Calculated properties

r2SCAN predicts that Hf7SiO16 (P-1) has a Si-site V_zz of 2.93 ×10²¹ V/m² and an electric field gradient asymmetry η at the silicon nucleus of 0.70.